Computed values

GaAlN2 (I41/amd) by PW91 (remark: doubtful: it includes the strain energy of another functional's geometry) -> energy relative to the P2/m structure 0.09 meV/atom
NbMo (Pm-3m) by TPSS (remark: doubtful: it includes the strain energy of another functional's geometry) -> energy relative to the P2/m structure -61.63 meV/atom
CoAl (cobalt aluminide) (R-3m) by PBEsol (remark: doubtful: it includes the strain energy of another functional's geometry) -> energy relative to the P2/m structure 183.8 meV/atom
ZrTiN₂ (R-3m) by rSCAN (remark: doubtful: it includes the strain energy of another functional's geometry) -> energy relative to the P2/m structure -6.28 meV/atom
TaW (Pm-3m) by EAM (force field) -> energy relative to the P2/m structure 18.45 meV/atom